First-principles data

Formula; Space group; System; Method; Remark; Result
rhombohedral CZr₃(11-20) surface; R-3m, no. 166; 8.1 Å thick; hybrid DFT (HSE06); -; work function 3.09 eV
tetragonal AuMnPd₂; P4/mmm, no. 123; -; PET-OMat-S (machine-learned potential); -; bulk modulus 138 GPa
tetragonal CuMnNi₂; I4/mmm, no. 139; -; PET-OMat-S (machine-learned potential); -; "elastic constant C44 113.9 GPa; Poisson's ratio (Hill average) 0.155; longitudinal speed of sound in a polycrystal 4.570 km/s; transverse speed of sound in a polycrystal 2.919 km/s; elastic Debye temperature 423.4 K"
Na2H4NiSe2O10; P-1; Cl substituting for O (site 4 of 5), 1 in 20; DFT-LDA; -; "net spin moment of the cell 5 μB; largest spin moment on one atom 1.592 μB"
rhombohedral Cd₂Hg₂SSe₃; R3m, no. 160; Te_Se center (next to 3 Cd and 1 Hg), 1/12 substitution; PET-OMAD-S (machine-learned potential); -; substitution energy 0.44 eV
tetragonal O₂RbSc(110) surface; I-42d, no. 122; 10.5 Å thick; hybrid DFT (HSE06); -; theoretical smallest direct gap 3.946 eV
orthorhombic La₂Ru₅Si₄; Fmmm, no. 69; neutral Hᵢ center, 33-atom host supercell; DFT (r2SCAN); doubtful: the average over energy may be far from the value at the Fermi level itself, and can even change the other way; density of states within about 0.4 eV of the Fermi level 0.277 states/eV per atom
tetragonal Ba₂O₉Ti₅; P4/mmm, no. 123; neutral V_O center (site 1 of 4), relative to the pure elements, supercell of 32 atoms; DFT (r2SCAN); -; defect formation energy 7.06 eV